First-principles data

Dy2O3 (space group Ia-3), C on O's site by DD-RSH-CAM => nearest-neighbor C-Dy distance (charge state 0) 2.33 Å, displacement of C from the lattice site in charge state 0 0.17 Å, nearest-neighbor C-Dy distance (charge state -2) 2.22 Å, displacement of C from the lattice site in charge state -2 0.12 Å